Calculated properties

crystal  symmetry  case  functional  remark  result
the reaction RhCp(CO)2* + O* → RhCp(CO)* + CO2* on Rh(211) precovered with 7.9 O per nm²  -  1.78 nm² cell  rev-vdW-DF2  this method missed its lab check on clean surfaces' barriers; the layer rearranges into a higher form than its reference, and a lower one may exist; the clean surface's value is doubtful; the barrier may be too low, as DFT didn't follow the whole path; the clean surface was searched harder than the layer; the clean surface's cell may differ in width  difference in gas-referenced transition-state energy between the covered and clean surfaces (covered − clean) 3.40 eV
vacancy-compensated Nd-doped Pca2₁ HfO$_{2}$, Nd on 6.25% of cation sites and vacancies on 1.56% of O sites  -  (111) layer biaxially strained by 0%, one Hf$_{30}$Nd$_{2}$O$_{63}$ quasirandom cell, no configurational averaging  LDA  not checked against measurements; 4f levels left out  calculated band gap E$_{g}$ (counting any defect levels) 3.37 eV
gaseous AlF3  -  name: aluminium trifluoride  binary-encounter-Bethe (BEB) theory on Hartree-Fock orbitals with an ωB97M-V threshold  this method missed its lab check; its ionization threshold is unsure  peak total electron-impact ionisation cross-section 4.90 Å²
bare bixbyite In2O3(111)  -  C atom (bonded to 3 H and Si; C-Si 1.86 Å) of intact adsorbed SiMe3(NMe2), coverage 0.56 per nm²  HSE06 ΔSCF on r²SCAN+rVV10 geometries  not checked against measurements  XPS chemical shift of C 1s with respect to C bonded to 3 H and one Si in gaseous (dimethylamino)trimethylsilane -0.53 eV
dissociation of adsorbed HBr into Br and H on the mixed Mo/Si-terminated (110) surface of tetragonal MoSi$_{2}$  -  -  harmonic transition-state theory on optB88-vdW//rev-vdW-DF2  the same calculation in rev-vdW-DF2 missed its lab check on barriers; the saddle is mainly another motion than the bond's breaking  log10(k$_{1}$/s⁻¹), forward step, T = 200 °C 12.5; log10(k$_{1}$/s⁻¹), forward step, T = 300 °C 12.6; log10(k$_{1}$/s⁻¹), forward step, T = 400 °C 12.7; log10 of the site-normalized backward rate constant in s⁻¹ at unit coverages, 300 °C 1.1; log10 of the reactive sticking probability at 300 °C 0.0
amorphous HfO2 with 6.7 F per nm²  -  surface Hf atom (bonded to 6 O, and to Cl of the adsorbate; 3.9 Å below the adsorbate-free surface's top heavy atom) beside intact adsorbed TiCl4, coverage 0.84 per nm²  r²SCAN on r²SCAN+rVV10 geometries  one small patch, and a learned potential made the glass; the surface is metastable, as it has a lower form; a bond of the surface opens  Q$_{Bader}$ of Hf (ground state) 2.62 e; atoms-in-molecules (AIM) charge on Hf with the core vacancy present and its charge counted 2.73 e
amorphous InGaZnO_x (In/Ga/Zn molar ratio 2/1/2)  -  Zn atom (bonded to 4 O; to 5 O without the defect; 3.31 Å from the defect) at interstitial H (charge -1; as a hydroxyl; nearest metals Ga at 2.3 Å, Zn at 2.4 Å, In at 2.9 Å, Zn at 3.1 Å and In at 3.3 Å)  r2SCAN  such values missed their lab check; a learned potential made the glass; the structure isn't a minimum in HSE06; metals trap two of the electrons, and in HSE06 such forms are almost never as stable as charge +1; includes a lasting rearrangement of the glass  electric quadrupole interaction constant C_Q(⁶⁷Zn) -16.1 MHz; EFG asymmetry parameter η 0.77
alpha-quartz SiO$_{2}$  P3$_{2}$21, No. 154  pair made of a germanium substitutional on silicon and a magnesium substitutional on silicon ($\mathrm{Ge_{Si}}$–$\mathrm{Mg_{Si}}$), charge -1, spin 1/2, about C1 symmetry, nucleus: Ge with 4 O at 1.73 to 1.74 Å, part of the defect, 1.74 Å from the atom with the most spin  PBEsol on HSE06 geometries  HSE06, which gave the structure, may spread the hole too far  e²qQ/h of ⁷³Ge 23.3 MHz; spin-up minus spin-down electron count in the atom's Voronoi cell -0.002 electrons
monoclinic ZrO$_{2}$  -  pair made of a calcium substitutional on zirconium and a silicon substitutional on zirconium ($\mathrm{Ca_{Zr}}$–$\mathrm{Si_{Zr}}$), charge -1, spin 1/2, about C1 symmetry, nucleus: Si with 4 O at 1.62 to 1.69 Å, part of the defect, 3.0 Å from the atom with the most spin  r²SCAN on HSE06 geometries  this charge is never the stable one; the isotropic part lacks core polarization  isotropic hyperfine interaction with the ²⁹Si nucleus 13.0 MHz; ²⁹Si dipolar hyperfine coupling T (A∥ = a$_{iso}$ + 2T) -0.33 MHz
cubic Y2O3  Ia-3  Co on Y's site, charge +2, spin 3, on the Y site with 6 O at a mean 2.28 Å, about C1 symmetry, nucleus: Y with 6 O at 2.20 to 2.45 Å, 3.81 Å from the atom with the most spin  DD-PBE0 on HSE06 geometries  hardly checked against measurements for such a metal; a lower, rearranged state exists; the isotropic part lacks core polarization  A$_{iso}$(⁸⁹Y) 1.14 MHz; anisotropic ⁸⁹Y hyperfine parameter b (A∥ = a + 2b) -0.19 MHz
amorphous InGaZnO$_{4}$ surface with 6.9 OH groups per square nanometer  -  reaction OH* + AcOH → OAc* + H2O (surface group's replacement), 1.16 nm² surface cell  r²SCAN+rVV10  one patch of a glass that a learned potential made  slab HOMO energy vs. vacuum after reaction (any gas-phase product removed) -5.63 eV; lowest unoccupied energy level of the product slab with respect to vacuum, without any gaseous by-product -3.80 eV; change in outward dipole moment per cell from the pre-reaction to the post-reaction surface (any gaseous product removed) 0.11 e Å
tantalum nitride (Ta$_{4}$N$_{3}$)  I4/mmm, No. 139  iridium substitutional on nitrogen ($\mathrm{Ir_{N}}$), defect rock-salt structure with ordered vacancies, lowest of the crystallographically distinct sites  RPBE on r²SCAN geometries  not checked against measurements  E$_{sol}$(Ir) vs. bulk Ir and N$_{2}$ 6.28 eV
Sb-doped InP (F-43m, 3.1×10²⁰ cm⁻³, 1.56% of P sites substituted)  -  neutral dopants in a periodic supercell, undoped r2SCAN+rVV10 lattice parameters  r2SCAN  not checked against measurements  average linear lattice strain if the cell were allowed to relax 0.166 %; dopant lattice expansion coefficient β = (Δa/a)/N 5.40 Å³; calculated band gap change due to dopant-induced lattice strain alone -0.029 eV
single Ag atom adsorbed at an A-type, square-microfaceted step of Re(0001)  -  -  transition-state theory on PBEsol with r²SCAN+rVV10's prefactor  the same calculation in r2SCAN+rVV10 missed its lab check on barriers  adatom jump rate per path on the terrace at 25 °C 1.4e+10 s⁻¹; adatom jump rate per path on the terrace at 100 °C 3.5e+10 s⁻¹
Si-H cleavage by NH$_{2}$O⁻(aq) in Si(SiH$_{3}$)$_{2}$(OH)-H (cluster model for Si)  -  extra explicit waters: 3, etchant: 1 M, mechanism: associative  ωB97M-V/SMD//B3LYP-D4  this method missed its lab check  gas-phase electronic contribution to the activation free energy at 25 °C 88.5 kJ mol⁻¹; ΔΔG‡_solv (continuum model, 25 °C) -23.6 kJ mol⁻¹; zero-point component ΔE$_{ZPE}$ of the Gibbs activation energy at 25 °C -16.8 kJ mol⁻¹; thermal enthalpy part of the Gibbs energy barrier at 25 °C -2.3 kJ mol⁻¹; −TΔS‡ at 25 °C 8.1 kJ mol⁻¹
bare W(110)  -  ordered monolayer of the carboxylic acid C8H8O2 (R-COOH → RCOO* + ½ H2, R = benzyl), 4.04 molecules per nm², 2 per cell  BEEF-vdW on rev-vdW-DF2 geometries  this kind of calculation missed its lab check; such changes were mostly too negative  work function change upon coating -1.72 eV